Computed values

formula & symmetry & case & functional & result \\
\hline
HfSi₆C₄Ge₃ & R3m & - & AM05 & heat of formation 0.1 eV/atom \\
Mg₃Zn₅O₈ & Pm & [001] axis strained uniaxially by +1% & MACE-MPA-0 (machine-learned potential) & mean atomic volume 12 Å³/atom \\
Ba₃ZrSn₂O₉ & P4/mmm & at the lattice parameters of Ba₃ZrTi₂O₉ & PBEsol & theoretical Eg 2.5 eV \\
Ba2ZrS4 & I4/mmm & -0.5% biaxial strain in the (001) plane & PBEsol & mean atomic volume 27 Å³/atom \\